DFT results

Crystal  Space group  Method  Near-Fermi-level density of states (DOS, window half-width ≈ 0.2 eV) [states/eV per atom]
AlBNSb  R3m  r2SCAN+rVV10  0.126